{"formula": "trigonal PtCu5Al4", "sg": "#156", "xc": "HSE", "remark": "doubtful: it includes the strain energy of another functional's geometry", "formation energy from the elements [eV/atom]": -0.05}
{"formula": "Cs2MgBr2Cl2", "sg": "I4/mmm", "xc": "r2SCAN+SOC", "electron effective mass [m_e]": 0.40}
{"formula": "hexagonal Co2Si", "sg": "#194", "xc": "r²SCAN", "near-Fermi-level density of states (DOS, window half-width ≈ 0.2 eV) [states/eV per atom]": 0.742}
{"formula": "3R delafossite YCuO2", "case": "under biaxial strain of +2.4% in the (10-10) plane, other dimensions fixed", "xc": "HSE", "theoretical bandgap energy [eV]": 3.86, "experiment": "unstrained YCuO2 (phase not stated): optical gap = 3.5 eV"}